At the DFT (r2SCAN) level, interstitial Si in zinc-blende Si0.5Ge0.5 (an ordered alloy, charge +2, Td symmetry, local vibrational mode: the 2nd highest of 2 found about its light atoms, mostly of atoms other than the defect's Si, 3-fold degenerate, in a phonon gap) (remark: its lab check passed, but had no case like this; further local modes may be missing) shows a harmonic frequency ω of 330 1/cm, a vibrational wavenumber in the harmonic approximation using a cell with 64 sites and a single k point of 332 1/cm and an ω_harm (defect ²⁸Si → ³⁰Si) of 330 1/cm.
At the DFT (r2SCAN) level, a Ga atom (bonded to 4 O; 3.73 Å from the defect) at an O vacancy holding two H (charge 0; as two H on metals; the missing O was bonded to 1 In, 2 Ga and 1 Zn; nearest metals Zn at 1.9 Å, Ga at 2.0 Å, In at 2.2 Å, Ga at 3.0 Å and Ga at 3.2 Å) in a-In–Ga–Zn–O with cation ratio In:Ga:Zn = 1:2:1 (remark: not checked against measurements; a learned potential made the glass; includes a lasting rearrangement of the glass; with the core hole its sign may differ) shows an initial-state chemical shift of the Ga 1s binding energy from its mean in the defect-free film of 0.20 eV and an initial-state Ga 1s core-level binding energy shift relative to the same atom in the defect-free structure of 0.00 eV.